Computed values

1. Si0.5Ge0.5(100)-(2×1):H (one H per dimer atom), etch step (*Si)2SiF2 + HF(g) + H2O(g) → (*Si)SiF3 + *SiH + H2O(g) (HF breaking the Si-Si back bond, with H2O as the proton's relay; once the site has reacted with 1 HF), Si site with initial bond lengths Si–F 1.60 and 1.61 Å, Si–Si 2.34 and 2.35 Å, cleavage of the 2.35 Å bond, 1.22 nm² surface cell: transition-state theory on HSE06-D3(BJ)//r2SCAN+rVV10 with a ωB97M-V cluster correction (remark: r2SCAN+rVV10 missed its lab check on barriers; one random arrangement of the alloy) log10(k/s⁻¹) for barrier crossing from the adsorbed state at 25 °C -11.7, log10(k/s⁻¹) for barrier crossing from the adsorbed state at 250 °C -2.0, log10(k/s⁻¹) for barrier crossing from the adsorbed state at 600 °C 3.0